First-principles data

[r2SCAN+D3(BJ)-ATM] LiTaS₃ (R3c): atomic volume = 18.8 A^3/atom
[DFT (r2SCAN)] BaMgZrSe4 (P4/nbm), +2.4% biaxial strain in the (001) plane: atomic volume = 33.9 A^3/atom
[hybrid DFT (HSE06)] SrRhGe3 (I4mm): atomic volume = 20.0 A^3/atom
[PET-OMAD-S (machine-learned potential)] Na₃InI₆ (R3̄): atomic volume = 37.4 A^3/atom